compound	case	method	ΔE_sub [eV]
pyrochlore V2Y2O7	substitutional hafnium on the vanadium site, site fraction 1/8	DFT-PBEsol	-3.21